low-density amorphous InGaZnO₄ (5.24 g/cm³), Zn atom (bonded to 4 O; 3.39 Å from the defect) at interstitial H (charge +1; as a hydroxyl; nearest metals Ga at 2.3 Å, Zn at 2.6 Å, In at 2.6 Å, Zn at 3.1 Å and Zn at 3.4 Å) by r²SCAN (remark: not checked against measurements; a learned potential made the glass; without the cell's charged background, about 0.2 eV higher per unit of positive charge; with the core hole its sign may differ) → initial-state Zn 1s core-level binding energy shift relative to the Zn average in the defect-free film -0.05 eV, initial-state chemical shift of the Zn 1s XPS binding energy from the same atom's defect-free value 0.13 eV